Calculated properties

compound, method, remark, valence offset (film less substrate) [eV], conduction offset (film less substrate) [eV], expt.
cubic cobalt chromite (100)/rhombohedral sodium yttrium sulfide (10-14) interface, r2SCAN+rVV10 with HSE06 band edges, -, -0.228, 0.443, -
hafnium oxide (010) (Pbca)/tetragonal Ca3BN3(110) interface, r2SCAN+rVV10 with HSE06 band edges, -, -2.51, 2.20, -
monoclinic bismuth scandate (010)/cubic lanthanum oxide (110) interface, r2SCAN+rVV10 with HSE06 band edges, -, -0.360, -1.68, -
tetragonal thorium tetrachloride (101)/orthorhombic aluminum tantalate (001) interface, r2SCAN+rVV10 with HSE06 band edges, -, 1.15, 1.24, -
cubic zinc sulfide (110)/tetragonal silver aluminum sulfide (110) interface, r2SCAN+rVV10 with HSE06 band edges, -, -0.440, -0.228, -
cubic gallium arsenide (110)/cubic thulium nitride (100) interface, r2SCAN+rVV10 with HSE06 band edges, 4f levels left out, 0.190, 0.561, -
cubic praseodymium nitride (100)/tetragonal CuBS2(101) interface, r2SCAN+rVV10 with HSE06 band edges, 4f levels left out, 1.04, -1.27, -
hexagonal aluminum nitride (0001)A/silicon carbide (111)B (F-43m) interface, r2SCAN+rVV10 with HSE06 band edges, -, -1.13, 2.29, "the interface of SiC with AlN: conduction band offset 1.7 eV (AlN's edge is the higher, SiC is the 4H polytype); the interface of SiC with AlN (wurtzite): valence band offset 1.7 eV (in size, film, AlN grown on 6H-SiC, strained, extrapolated to zero thickness)"
rhombohedral cadmium cyanamide (01-12)/monoclinic tantalum oxynitride (100) interface, r2SCAN+rVV10 with HSE06 band edges, -, 0.966, 1.49, -
P2/c LuTaO4(010) on I-42d CaGeN2(110), r2SCAN+rVV10 with HSE06 band edges, -, -2.87, -1.17, -
cubic indium arsenide (100)/hexagonal yttrium indium oxide (10-10) interface, r2SCAN+rVV10 with HSE06 band edges, -, 2.59, -0.691, -
F-43m InP(100) on I41/amd BaCu2O2(001), r2SCAN+rVV10 with HSE06 band edges, -, 0.975, -0.227, -
cubic magnesium ditelluride (100)/cubic rubidium hexachlorostannate (100) interface, r2SCAN+rVV10 with HSE06 band edges, -, 2.60, 0.566, -
monoclinic lanthanum niobate (110)/orthorhombic ruthenium diarsenide (001) interface, r2SCAN+rVV10 with HSE06 band edges, -, -2.52, 1.74, -
R-3m NiCl2(0001) on R-3m CuInO2(01-12), r2SCAN+rVV10 with HSE06 band edges, -, -2.12, 0.429, -
cubic CsHgF3(110)/orthorhombic yttrium fluoride (111) interface, r2SCAN+rVV10 with HSE06 band edges, -, 2.57, -5.42, -
"rhombohedral Ba2NF(01-12)/trigonal neodymium oxide (0001) interface, fit 4", r2SCAN+rVV10 with HSE06 band edges, 4f levels left out, 4.45, 1.02, -
cubic ScNiSb(100)/orthorhombic barium indate (100) interface, r2SCAN+rVV10 with HSE06 band edges, -, 1.47, -0.352, -
P-4m2 InGaP2(112) [zincblende (110)] on P63/mmc MoSe2(0001), r2SCAN+rVV10 with HSE06 band edges, -, -0.168, 0.211, -
hexagonal cadmium sulfide (10-10)/trigonal SrZn2P2(0001) interface, r2SCAN+rVV10 with HSE06 band edges, -, -1.09, -0.342, -
hexagonal tungsten disulfide (0001)/monoclinic indium disilicate (110) interface, r2SCAN+rVV10 with HSE06 band edges, -, 3.05, -0.220, -
tetragonal thulium oxyiodide (001)/orthorhombic RuAl2(001) interface, r2SCAN+rVV10 with HSE06 band edges, 4f levels left out, -3.46, -0.0379, -
silica(001) (P4_12_12)/monoclinic gadolinium niobate (110) interface, r2SCAN+rVV10 with HSE06 band edges, 4f levels left out, -0.737, 1.63, -
orthorhombic aluminum tantalate (010)/hexagonal aluminum nitride (10-10) interface, r2SCAN+rVV10 with HSE06 band edges, -, -1.82, -2.48, -